First-principles data

According to MACE-MPA-0 (machine-learned potential), Ag7 Au3 in C2/m has an atomic volume of 18 Å3/atom.

At the PBEsol level, Ag1 Ge2 La2 Pd1 in P-6m2 shows an atomic volume of 23 Å3/atom.

At the r²SCAN level, Nb3 O12 Sn2 Ta1 in P1 shows an atomic volume of 13 Å3/atom.

At the PBEsol level, Ba1 Hf1 P2 in R-3m shows an atomic volume of 24 Å3/atom.

At the r2SCAN+rVV10 level, Co2 Ge1 Sc2 Si1 in P4mm shows an atomic volume of 15 Å3/atom.

At the r²SCAN level, Mg2Ge3O8 in C2/m shows an atomic volume of 10 Å3/atom.

At the rev-vdW-DF2 level, Nb1 Rh1 Se2 Te2 in Pm shows an atomic volume of 24 Å3/atom.

According to PBEsol, Co4 Ir1 Pt1 in C2 has an atomic volume of 12 Å3/atom.